First-principles data

We ran HSE06 on r²SCAN geometries on a Zn atom (neighbours O at 1.96, 2.04, 2.10 and 2.30 Å; H at 1.68 Å; nearest metal Zn at 2.67 Å; 1.68 Å from the defect) at interstitial H (charge -1; as H on metal; nearest metals Zn at 1.7 Å, Zn at 1.8 Å, Zn at 2.8 Å, Zn at 3.3 Å and Zn at 3.4 Å) in amorphous gallium-zinc oxide (1:5 Ga:Zn) (remark: such values missed their lab check; a learned potential made the glass; usually not the lowest form at this charge) and found that its C_Q(⁶⁷Zn) is -20.0 MHz and its EFG asymmetry parameter η is 0.23.
When the etch step (*O)3SiF + HF(g) + HF(g) → (*O)2SiF2 + *OH + HF(g) (HF breaking the Si-O back bond, with a second HF as the proton's relay) on α-cristobalite SiO$_2$(101) with a surface NH$_2$ density of 4.9 nm⁻² (1.63 nm² surface cell) is calculated with transition-state theory on rev-vdW-DF2//r²SCAN+rVV10 (remark: r2SCAN+rVV10 missed its lab check on barriers; the products lie above the transition state; the surface is metastable, as it has a lower form), the log10 of the rate constant in s⁻¹ for passage from the adsorbed state through the TS at 25 °C is -10.5, the log10 of the rate constant in s⁻¹ for passage from the adsorbed state through the TS at 250 °C is -0.9 and the log10 of the rate constant in s⁻¹ for passage from the adsorbed state through the TS at 600 °C is 4.1.
When ZnTe (space group F-43m) doped with 5.6×10²⁰ cm⁻³ Li occupying 3.12% of the Zn sublattice (periodically arranged neutral impurities, cell dimensions from r2SCAN+rVV10 for the undoped crystal, no spin-orbit interaction) is calculated with TASK on r²SCAN geometries (remark: not checked against measurements), the distance of E$_F$ below the VB edge is 0.158 eV and the ε$_c$ − ε$_F$ is 2.812 eV.
When an O atom (of a hydroxyl; neighbours Ga at 1.88 Å (which has 4 O), In at 2.15 Å (6 O); H at 0.975 Å; 0.98 Å from the defect) at interstitial H (charge +1; as a hydroxyl; nearest metals Ga at 2.4 Å, Ga at 2.6 Å, In at 2.7 Å, Ga at 2.8 Å and Ga at 3.0 Å) in amorphous indium gallium zinc oxide with an atomic ratio of In:Ga:Zn = 2:3:1 is calculated with r²SCAN ΔSCF (remark: a learned potential made the glass; without the cell's charged background, about 0.2 eV higher per unit of positive charge), the core-electron binding energy shift ΔCEBE of O 1s from the O mean in the defect-free film is 1.72 eV.
We ran LAK on r²SCAN geometries on an O atom (bonded to 2 In and 2 Zn; 3.50 Å from the defect) at interstitial H (charge +1; as a hydroxyl; nearest metals Zn at 2.3 Å, In at 2.6 Å, In at 2.7 Å, In at 2.7 Å and In at 2.8 Å) in amorphous indium-zinc oxide (2:1 In:Zn) (remark: such values missed their lab check; a learned potential made the glass; the structure isn't a minimum in HSE06) and found that its NQCC C_Q for ¹⁷O is -2.03 MHz.
When AlH(CH$_3$)F* → AlH(CH$_3$)* + F* on Al/Ru-terminated RuAl(110) is calculated with harmonic transition-state theory on r²SCAN+rVV10//rev-vdW-DF2 (remark: the same calculation in rev-vdW-DF2 missed its lab check on barriers; the slab's lower magnetic state isn't used), the log₁₀ of the forward rate constant k$_f$ (s⁻¹) at 200 °C is 8.4, the log₁₀ of the forward rate constant k$_f$ (s⁻¹) at 300 °C is 9.4, the log₁₀ of the forward rate constant k$_f$ (s⁻¹) at 400 °C is 10.1, the common logarithm of the rate constant of the back reaction in s⁻¹ per site, at 300 °C and unit coverages is 13.1 and the base-10 logarithm of the reactive sticking coefficient at 300 °C is 0.0.
We ran LAK on r²SCAN geometries on an In atom (neighbours O at 2.12, 2.12, 2.14, 2.20, 2.25 and 2.38 Å; nearest metal In at 3.32 Å; 2.42 Å from the defect) at interstitial H (charge +1; as a hydroxyl; nearest metals In at 2.4 Å, In at 2.6 Å, In at 2.7 Å, In at 2.9 Å and In at 3.0 Å) in In$_2$O$_3$ with an amorphous structure (remark: such values missed their lab check, which had only other elements; a learned potential made the glass) and found that its quadrupole coupling constant C_Q of ¹¹⁵In is 174 MHz and its EFG asymmetry parameter η is 0.53.
When the reaction Ru(cyclo[CH2CHCHCHCHCH])(cymene)* → Ru(cymene)* + cyclo[CH2CHCHCHCHCH]* on Ru(10-11) (cymene: p-cymene) is calculated with optB88-vdW//rev-vdW-DF2 (remark: the same calculation in rev-vdW-DF2 missed its lab check; an adsorbate's ring lies on the surface, and has nearly left its metal; only an estimate, as no saddle converged), the E$_a$ from the adsorbed reactant is 0.07 eV.
We ran PBEsol on HSE06 geometries on La on Hf's site next to interstitial Li in monoclinic HfO2 (space group P21/c) (charge +1, spin 1/2, about C1 symmetry, nucleus: O with 3 Hf at 2.03 to 2.13 Å, 2.74 Å from the atom with the most spin) and found that its isotropic hyperfine parameter a for ¹⁷O is -2.64 MHz, its axial component of the ¹⁷O hyperfine tensor, (A∥ − A$_{iso}$)/2 is -5.65 MHz and its net spin within the atom's Voronoi cell is 0.034 electrons.
We ran r²SCAN+rVV10 on lithium-substituted zincblende Zn$_{0.67}$Mg$_{0.33}$O with a cation-site dopant fraction of 8.33% balanced by vacancies at 4.17% of the oxygen positions (0 GPa, Zn$_{28}$Mg$_{16}$Li$_4$O$_{46}$ quasirandom supercell, single configuration) and found that its volume/cation is 23.53 Å^3.
When the [Sc(HSO$_4$)(H$_2$O)$_6$]2+ cation in aqueous media (capped octahedral, singlet, ligand bound by 1 sulfuryl O, protonated at sulfuryl O; ligand, in any protonation state: sulfate) is calculated with ωB97M-V/SMD//B3LYP-D4 with 12 explicit outer waters, the combined IAO charge of all outer-sphere H2O molecules is 0.82 e.
When gaseous P4 (name: tetraphosphorus) is calculated with binary-encounter-Bethe (BEB) theory on G0W0 levels//ωB97X-D3(BJ) (remark: this method missed its lab check), the maximum total electron ionization cross section σ$_{max}$ is 15.4 Å².
We ran r²SCAN with HSE06 band edges on Mn$_{Zn}$ in cubic magnesium zinc selenide (MgZn$_7$Se$_8$) (space group F-43m) (at the 4b lattice site of an ordered alloy, with 4 selenium neighbours averaging 2.47 Å from the site, atoms exchanged with the pure elemental phases) (remark: not checked against measurements) and found that its formation energy ΔE$_f$ with the Fermi level at the center of the bandgap is -0.24 eV and its ground-state defect charge for E$_F$ − E$_V$ = E$_g$/2 is 0.00 e.
When the initial complex formed between IrCl3 and SiH2Cl2 in the gas phase before the oxidative-addition step that yields IrH(SiHCl2)Cl3 (spin triplet) is calculated with ωB97X-D3(BJ), the d(Si–H) for the bond broken by the reaction is 1.46 angstrom, the MBO of the Si–H bond that breaks in the reaction is 0.95, the Ir–Si distance (bond formed in the reaction) is 3.64 angstrom, the Ir–Si Mayer BO (bond made in the reaction) is 0.00, the Ir–H distance (bond formed in the reaction) is 3.94 angstrom and the Ir–H Mayer BO (bond made in the reaction) is 0.00.
We ran RPBE//r²SCAN+rVV10 on the reaction Ge2H6(g) → GeH3* + GeH3* (dissociative adsorption; the two halves go to facing atoms of two dimer rows) at whichever two nearby dimer atoms give the lowest path (bare Si and bare Si) on clean Si(001)-(2×1) under +1.5% biaxial strain (2.44 nm² surface cell) (remark: not checked against measurements) and found that its pre-reaction adsorption energy, negative when bound is -0.02 eV.
When an O atom (bonded to 4 Zn; 3.02 Å from the defect) at an O vacancy (charge 0; the missing O was bonded to 4 Zn; nearest metals Zn at 1.6 Å, Zn at 1.7 Å, Zn at 1.8 Å, Zn at 2.5 Å and In at 3.0 Å) in amorphous indium-zinc oxide (1:5 In:Zn) is calculated with LAK on r²SCAN geometries (remark: such values missed their lab check; a learned potential made the glass; it may ionize in a larger cell), the NQCC C_Q for ¹⁷O is 1.54 MHz.
We ran DFT-r2SCAN on an extra Ag atom in amorphous Zr2Al2O7 (charge 0, mean over cells' lowest sites) (remark: this method missed its lab check; a learned potential made the glass; charge or spin leaves the guest in some cells) and found that its nearest-neighbor distance of Ag is 2.31 angstrom.
We ran binary-encounter-Bethe (BEB) theory on G0W0 levels//ωB97X-D3(BJ) on gaseous InBr3(thf) (name: tribromo(tetrahydrofuran)indium) (remark: not checked against measurements) and found that its Maxwellian electron-impact ionization rate coefficient at T$_e$ = 2 eV is 8.5e-16 m³/s, its Maxwellian electron-impact ionization rate coefficient at T$_e$ = 3 eV is 6.9e-15 m³/s, its Maxwellian electron-impact ionization rate coefficient at T$_e$ = 5 eV is 4.3e-14 m³/s and its Maxwellian electron-impact ionization rate coefficient at T$_e$ = 10 eV is 2.1e-13 m³/s.
We ran DFT-r2SCAN on As on O's site at the perfect basal screw dislocation in ZnO (space group P63mc) (Burgers vector 1/3⟨11-20⟩, line along ⟨11-20⟩, core structure: shuffle set, in the middle of a six-membered ring, one defect per 12.9 Å of line) (remark: this method missed its lab check in Si; the core shifts or is rebuilt, so it depends on the defects' spacing) and found that its binding energy to the dislocation (positive = attractive) at a Fermi level 0.01 eV above the VBM is 2.90 eV and its binding energy to the dislocation (positive = attractive) at a Fermi level 1.19 eV above the VBM is 1.14 eV.
We ran HSE06 on r²SCAN+rVV10 geometries on 2H-MoS2 (P63/mmc) with Br on 2.08% of the S sites (7.7×10²⁰ cm⁻³) (bulk layered crystal, periodic array of neutral dopants, at the undoped r2SCAN+rVV10 lattice, site symmetry 3m, no spin-orbit coupling) (remark: not checked against measurements; another form is close in energy, and other methods may prefer it; its carriers are neither clearly free nor bound) and found that its calculated mean energy of the majority-spin in-gap impurity band above the valence band maximum is 1.23 eV, its calculated E$_{min}$ − E$_{VBM}$ for the majority-spin impurity band in the gap is 1.00 eV, its calculated in-gap IB maximum, E$_{max}$ − E$_v$ (majority spin) is 1.30 eV, its occupation of the spin-up (majority) impurity band in the bandgap is 50 %, its proportion of the impurity-induced majority-spin gap states residing on bromine is 8 % and its total projected weight on Br's neighbors of the in-gap impurity states in the majority spin channel is 61 %.
When interstitial H in Ta4N3 (space group I4/mmm) (most stable site, H next to 6 Ta) is calculated with DFT-r2SCAN, the shortest H-Ta interatomic distance is 2.05 angstrom and the shortest distance from H to any Ta site of the undistorted host lattice is 1.98 angstrom.
When an unsupported nanowire of diameter 0.56 nm with its axis along [110], made of cubic platinum dialuminide (PtAl$_2$) (space group Fm-3m) (6 atoms/cell, cell formula Al$_4$Pt$_2$) is calculated with DFT-r2SCAN (remark: partly reconstructed from the ideal cut), the mean bond-length relaxation (d$_{relaxed}$ − d$_{ideal}$)/d$_{ideal}$ from the ideal cut is -3.3 % and the maximum internuclear distance across the wire is 5.0 angstrom.
When an O atom (neighbours Ga at 1.85 Å (which has 4 O), Ga at 1.86 Å (4 O), In at 2.16 Å (5 O)) in amorphous In-Ga oxide (In:Ga = 1:5) (defect-free, quenched sample 2, 1 eV broadening, energy scale calibrated to ZnO's measured peak) is calculated with r²SCAN with a full core hole (remark: such values missed their lab check; a learned potential made the glass), the photon energy at which the O K-edge absorption cross section first reaches 0.25 Mb is 532.61 eV, the normalized first moment of the O K-edge XAS spectrum over 528–548 eV is 538.66 eV, the O K-edge XAS peak position (1st of 4 peaks) is 534.4 eV, the O K-edge XAS peak position (peak 2 of 4) is 537.9 eV, the position of the 3rd of 4 oxygen K-edge X-ray absorption peaks is 540.9 eV and the 4th peak energy in O K-XANES (of 4 peaks) is 546.7 eV.
When a shorted capacitor of polar (Pca21) Hf0.5Zr0.5O2 (001) between Mo(110) electrodes (8 cation planes thick, ordered alloy, bcc Mo strained to fit the film, abrupt single-domain model, polarization counted from cubic fluorite, polarized from bottom to top, with one added H atom in the top electrode, one per 79 Å², neutral cell, planes counted from the interface that the polarization points away from) is calculated with r²SCAN+rVV10 (remark: not checked against measurements), the shift of the local bands in cation layer 7 caused by the defect, measured from the Fermi energy is -0.02 eV and the shift of the local bands in cation layer 8 caused by the defect, measured from the Fermi energy is -0.03 eV.